[PW91] ZrTaNb4N6 (P3m1, #156), at 15 GPa: mean density of states in a window of roughly ±0.4 eV centred on E_F = 0.422 states/eV per atom
[RPBE] RuCoIrTiSi8 (Pmm2, #25), on the lattice of RuCoIrNiSi8: mean density of states in a window of roughly ±0.4 eV centred on E_F = 0.395 states/eV per atom
[LAK] TiTa2AlC2 (P3m1): mean density of states in a window of roughly ±0.4 eV centred on E_F = 0.310 states/eV per atom
[DFT-PBE] BaCaMg2Zn2 (Amm2): mean density of states in a window of roughly ±0.4 eV centred on E_F = 0.653 states/eV per atom
[r2SCAN+rVV10] antimony (P4/mmm, #123): mean density of states in a window of roughly ±0.4 eV centred on E_F = 0.481 states/eV per atom
[rSCAN] TaW3S8 (Pmm2), at 8 GPa: mean density of states in a window of roughly ±0.4 eV centred on E_F = 0.200 states/eV per atom
[PBE+D3(BJ)] Re3VS5Se3 (P3m1, #156): mean density of states in a window of roughly ±0.4 eV centred on E_F = 0.753 states/eV per atom, maximum local spin moment = 0.070 μB, spin polarization ratio near the Fermi energy = 1.18 %
[SCAN] NbV3O8 (C2/m, #12) (remark: doubtful: the average over energy may be far from the value at the Fermi level itself, and can even change the other way): mean density of states in a window of roughly ±0.4 eV centred on E_F = 0.365 states/eV per atom, spin polarization ratio near the Fermi energy = 99.69 %
[revPBE] TiMn2 Laves phase, -1% biaxial strain in the (0001) plane: mean density of states in a window of roughly ±0.4 eV centred on E_F = 1.297 states/eV per atom
[DFT-PBEsol] Pt2TiCu9 (P4/mmm, #123): mean density of states in a window of roughly ±0.4 eV centred on E_F = 0.612 states/eV per atom
[DFT (r2SCAN)] Co2Ni2SnSi7 (Fmm2), on the lattice of Co2Ni2Si7Ge: mean density of states in a window of roughly ±0.4 eV centred on E_F = 0.175 states/eV per atom
[GFN1-xTB (tight binding)] Mo6PbSe4S4 (P-1, #2), -0.5% biaxial strain in the (001) plane (remark: doubtful: the average over energy may be far from the value at the Fermi level itself, and can even change the other way): mean density of states in a window of roughly ±0.4 eV centred on E_F = 0.635 states/eV per atom